First-principles data

DFT (PBEsol) gives Li2CdPbBr6 [R3, No. 146] a θ_D^el of 155.7 K.

optB88-vdW gives Ta3In [P4/mmm, No. 123] a θ_D^el of 277.7 K.

DFT (PBEsol) predicts that CsInI2 [R-3m, No. 166] has a θ_D^el of 101.4 K.

DFT (PBEsol) predicts that TaPdAl [I4mm, No. 107] has a θ_D^el of 374.7 K.

DFT (PBEsol) predicts that Pb2MgS3 [P-3m1] has a θ_D^el of 262.6 K.

DFT (PBEsol) gives BaPtGa2 [R-3m] a θ_D^el of 215.4 K.

DFT (PBEsol) predicts that Ti2TaGe6 [C222] has a θ_D^el of 475.1 K.

DFT (PBEsol) gives KAlS2 [I-4m2] a θ_D^el of 368.2 K.

DFT (PBEsol) gives Nb2TaMo [Fm-3m, No. 225] a θ_D^el of 275.3 K.

HISS predicts that BaAl2PbO6 [R-3, No. 148] has a θ_D^el of 421.2 K.

DFT (PBEsol) gives Sc2ZnAl [P4/mmm, No. 123] a θ_D^el of 430.8 K.

DFT (PBEsol) predicts that NaAlS2 [R-3m, No. 166] has a θ_D^el of 500.6 K.

DFT (PBEsol) gives Y5Ta2O12 [C2/m, No. 12] a θ_D^el of 465.5 K.

DFT (PBEsol) gives LiMg2GaS4 [I-42m, No. 121] a θ_D^el of 335.8 K.

DFT (PBEsol) gives Cd4Mg2Se3STe2 [C2, No. 5] a θ_D^el of 187.6 K and a hole eff. mass (directional harmonic avg.) of 0.271 m0.

DFT (PBEsol) predicts that SrBe2P2 [P-3m1, No. 164] has a θ_D^el of 523.1 K.

DFT (PBEsol) predicts that Li4AgBr5 [R3m, No. 160] has a θ_D^el of 142.3 K.

DFT (PBEsol) predicts that CaGeS2 [Pm, No. 6] has a θ_D^el of 332.5 K.

DFT (PBEsol) predicts that Rb5H4Cl [Immm, No. 71] has a θ_D^el of 192.5 K.

DFT (PBEsol) gives YScCu4 [C2/m, No. 12] a θ_D^el of 287.3 K.

DFT (PBEsol) gives Mg3Zn3S4Se2 [P3m1, No. 156] a θ_D^el of 300.2 K.

DFT (PBEsol) gives AgAuPbO2 [C2/c] a θ_D^el of 154.5 K.

hybrid DFT (HSE06) predicts that Ba2Ir2RhAuB4 [C222] has a θ_D^el of 328.8 K.

DFT (PBEsol) predicts that Ta2VB4 [Immm, No. 71] has a θ_D^el of 685.3 K.

DFT (PBEsol) predicts that Zr2GeC [R3m, No. 160] has a θ_D^el of 484.1 K.

DFT (LDA) gives hexagonal NbB2 a θ_D^el of 901.8 K. In the lab, it shows a Debye temperature of 606 K (calorimetric, low temperature, acoustic modes only convention, low-temperature heat capacity).

DFT (PBEsol) predicts that LaNiZnSi [R3m, No. 160] has a θ_D^el of 315.4 K.

DFT (PBEsol) gives In2Al3As2Sb3 [R3m] a θ_D^el of 262.6 K.

DFT (PBEsol) gives VW2 [C2/m, No. 12] a θ_D^el of 366.0 K.

DFT (PBEsol) gives TaRhNi2 [P4/mmm, No. 123] a θ_D^el of 444.4 K.

MACE-MPA-0 (machine-learned potential) predicts that Ba2NbSnO6 [Fm-3m] has a θ_D^el of 440.7 K.

DFT (PBEsol) gives PbCdSnS3 [P3m1, No. 156] a θ_D^el of 238.2 K.